[r2SCAN+rVV10] Au2CaLaSb2 [P63/mmc, no. 194]: La 5d orbital occupancy per atom = 2.2, E_F-referenced center of mass of the occupied La 5d partial DOS = -2.68 eV, La 4f orbital occupancy per atom = 0.2, E_F-referenced center of mass of the occupied La 4f partial DOS = -2.38 eV, Au 5d orbital occupancy per atom = 9.6, E_F-referenced center of mass of the occupied Au 5d partial DOS = -4.96 eV
[r2SCAN meta-GGA] F12KLi4Pd3 [Im-3, no. 204]: K 3p orbital occupancy per atom = 6.0, E_F-referenced center of mass of the occupied K 3p partial DOS = -11.33 eV, Pd 4d orbital occupancy per atom = 8.3, E_F-referenced center of mass of the occupied Pd 4d partial DOS = -1.90 eV, F 2p orbital occupancy per atom = 5.7, E_F-referenced center of mass of the occupied F 2p partial DOS = -4.20 eV
[r2SCAN+rVV10] BaBiPt2Sb [P21/m, no. 11]: Bi 6p orbital occupancy per atom = 3.4, E_F-referenced center of mass of the occupied Bi 6p partial DOS = -3.47 eV, Sb 5s orbital occupancy per atom = 1.7, E_F-referenced center of mass of the occupied Sb 5s partial DOS = -9.95 eV, Sb 5p orbital occupancy per atom = 3.6, E_F-referenced center of mass of the occupied Sb 5p partial DOS = -3.72 eV
[r2SCAN+rVV10] BaCu2Te2Se6 [P-1]: Ba 5p orbital occupancy per atom = 6.0, occupied Ba 5p band centre relative to the VBM = -13.26 eV, Cu 3d orbital occupancy per atom = 9.5, occupied Cu 3d band centre relative to the VBM = -3.21 eV, Te 5s orbital occupancy per atom = 1.9, occupied Te 5s band centre relative to the VBM = -11.29 eV
[r2SCAN+rVV10] Cs4Re6S13 [C2/c, no. 15]: Cs 5p orbital occupancy per atom = 6.0, occupied Cs 5p band centre relative to the VBM = -8.63 eV, Re 5d orbital occupancy per atom = 5.5, occupied Re 5d band centre relative to the VBM = -3.52 eV, S 3p orbital occupancy per atom = 4.6, occupied S 3p band centre relative to the VBM = -3.38 eV
[r2SCAN meta-GGA] CaRhAsF [P4/nmm]: Rh 4d orbital occupancy per atom = 8.2, E_F-referenced center of mass of the occupied Rh 4d partial DOS = -3.57 eV, As 4s orbital occupancy per atom = 1.7, E_F-referenced center of mass of the occupied As 4s partial DOS = -12.33 eV, As 4p orbital occupancy per atom = 3.8, E_F-referenced center of mass of the occupied As 4p partial DOS = -4.44 eV
[r2SCAN meta-GGA] Co2Cr8CuFeS16 [R3m, no. 160]: Cu 3d orbital occupancy per atom = 9.7, occupied Cu 3d band centre relative to the VBM = -1.76 eV, Co 3d orbital occupancy per atom = 7.4, occupied Co 3d band centre relative to the VBM = -2.75 eV, Fe 3d orbital occupancy per atom = 6.2, occupied Fe 3d band centre relative to the VBM = -4.22 eV
[r2SCAN meta-GGA] LaSiF7 [P21/c]: F 2p orbital occupancy per atom = 5.6, occupied F 2p band centre relative to the VBM = -1.68 eV
[r2SCAN meta-GGA] MoSi [P213]: Mo 4d orbital occupancy per atom = 5.4, E_F-referenced center of mass of the occupied Mo 4d partial DOS = -2.81 eV, Si 3p orbital occupancy per atom = 2.6, E_F-referenced center of mass of the occupied Si 3p partial DOS = -3.86 eV
[r2SCAN meta-GGA] Cs2F7KZn2 [I4/mmm, no. 139]: Cs 5p orbital occupancy per atom = 5.9, occupied Cs 5p band centre relative to the VBM = -5.87 eV, K 3p orbital occupancy per atom = 6.0, occupied K 3p band centre relative to the VBM = -10.45 eV, Zn 3d orbital occupancy per atom = 10, occupied Zn 3d band centre relative to the VBM = -3.18 eV
[r2SCAN+rVV10] C20H12Cl4N2 [P21/c]: Cl 3p orbital occupancy per atom = 5.0, occupied Cl 3p band centre relative to the VBM = -3.76 eV
[r2SCAN meta-GGA] AlIn2N3 [Cmc21, no. 36]: In 5s orbital occupancy per atom = 0.8, occupied In 5s band centre relative to the VBM = -5.36 eV, In 5p orbital occupancy per atom = 1.0, occupied In 5p band centre relative to the VBM = -2.85 eV, Al 3p orbital occupancy per atom = 0.9, occupied Al 3p band centre relative to the VBM = -3.49 eV
[r2SCAN meta-GGA] Al2Ga2La [P4/nmm, no. 129]: La 5d orbital occupancy per atom = 2.1, E_F-referenced center of mass of the occupied La 5d partial DOS = -2.80 eV, La 4f orbital occupancy per atom = 0.2, E_F-referenced center of mass of the occupied La 4f partial DOS = -1.52 eV, Ga 4s orbital occupancy per atom = 1.0, E_F-referenced center of mass of the occupied Ga 4s partial DOS = -7.17 eV
[r2SCAN+rVV10] ordered Rb2.5Li0.5Sb [P63/mmc, no. 194]: Rb 4p orbital occupancy per atom = 6.0, occupied Rb 4p band centre relative to the VBM = -12.17 eV, Sb 5s orbital occupancy per atom = 1.8, occupied Sb 5s band centre relative to the VBM = -7.39 eV, Sb 5p orbital occupancy per atom = 4.7, occupied Sb 5p band centre relative to the VBM = -0.49 eV
[r2SCAN+rVV10] K2NaSbSe4 [I-42m, no. 121]: K 3p orbital occupancy per atom = 6.0, occupied K 3p band centre relative to the VBM = -13.12 eV, Sb 5s orbital occupancy per atom = 1.4, occupied Sb 5s band centre relative to the VBM = -9.91 eV, Sb 5p orbital occupancy per atom = 2.6, Se 4p orbital occupancy per atom = 4.8
[r2SCAN meta-GGA] AgBaF6Rh [P312, no. 149]: Ag 4d orbital occupancy per atom = 10, occupied Ag 4d band centre relative to the VBM = -0.95 eV, Ba 5p orbital occupancy per atom = 5.9, occupied Ba 5p band centre relative to the VBM = -11.34 eV, Rh 4d orbital occupancy per atom = 7.0, occupied Rh 4d band centre relative to the VBM = -1.83 eV